Simulation summary

We ran HSE06 ΔSCF on r2SCAN+rVV10 geometries on a surface Si atom (bonded to H and 3 Si; 0.2 Å below the adsorbate-free surface's top heavy atom) beside reacted HCOOH (split into CHO2 (on Si) and H (on Si)) on bare Si(100), with buckled dimers (p(2×2)) (coverage 0.85 per nm²) (remark: other products may be lower) and found that its core-level Si 2p3/2 binding energy (from the vacuum level of the adsorbate-free surface, calibrated to one measured line) is 104.63 eV and its core-level Si 2p3/2 binding-energy shift (relative to the substrate's own line) is 0.33 eV.

We ran PBEsol ΔSCF on r2SCAN+rVV10 geometries on a surface Si atom (bonded to 2 O and C; 1.8 Å below the adsorbate-free surface's top heavy atom) beside reacted atomic H (turned into CH4 (with CH3 from the slab, with no bond to the surface)) on amorphous SiO2 with 4.1 Si-CH3 per nm² (coverage 0.69 per nm²) (remark: its lab check passed, but had no case like this; one small patch, and a learned potential made the glass; other products may be lower) and found that its core-level Si 2p3/2 binding energy (from the vacuum level of the adsorbate-free surface, calibrated to one measured line) is 106.76 eV and its core-level Si 2p3/2 binding-energy shift (relative to the substrate's own line) is -1.07 eV.